clean, distorted cubic TaN(100) surface, surface Ta atom (bonded to 5 N, and to O of the adsorbate; 0.1 Å below the adsorbate-free surface's top heavy atom) beside reacted N2O (split into N2 (on Ta) and O (on Ta)), surface concentration Γ = 0.65 nm⁻²
functional: RPBE ΔSCF on r2SCAN+rVV10 geometries
remark: its lab check passed, but had no case like this; the thin slab distorts; the surface is metastable, as it has a lower form; the slab is probably too thin, so it may be 0.4 eV off; its calibration, in a metal, may not carry over; other products may be lower
binding energy of the Ta 4f7/2 photoemission line (zero at the Fermi level, calibrated using one measured line): 24.42 eV